- WMoS3Se, Sc substituting for Mo in a sheet, 25% Sc: GGA-PBEsol (remark: doubtful: the moment doesn't fit the electron count, so bands are partly filled on this k-mesh) net spin moment of the cell 0.538 μB, largest spin moment on one atom 0.086 μB
- trigonal ordered MoS₀.₅Se₁.₅ (space group P3m1, trigonal), Sc replacing Mo (next to 6 Se), 1 in 8: PBE0 (remark: doubtful) net spin moment of the cell 1 μB
- tetragonal ThGeO₄ (space group I4₁/amd, tetragonal), La replacing Th, 1 in 6: r²SCAN net spin moment of the cell 1 μB, largest spin moment on one atom 0.084 μB
- rhombohedral NaLiTa₂O₆ (space group R3, rhombohedral), Sn replacing Ta (site 2 of 2), 1 in 8: GGA-PBEsol (remark: doubtful) net spin moment of the cell 0.997 μB, largest spin moment on one atom 0.094 μB